COS (R3m, #160), at p = 3 GPa by TASK => calculated band gap 5.45 eV
CuCoRuTa (Pmmm, #47) by r2SCAN+SOC => calculated band gap 0.00 eV
Au3NiZr2 (P4mm, #99) by r2SCAN meta-GGA => calculated band gap 0.00 eV
As2S7 (P-1) by rev-vdW-DF2 => calculated band gap 0.84 eV
χ-Co3W by HSE06 hybrid DFT => calculated band gap 0.00 eV
VSn (P213), on the lattice of VGe by HSE06 hybrid DFT => calculated band gap 0.00 eV
AgAl2S3I (Cm) by HSE06 hybrid DFT => calculated band gap 2.87 eV
CaAgTeCl (R-3m) by rev-vdW-DF2 => calculated band gap 1.64 eV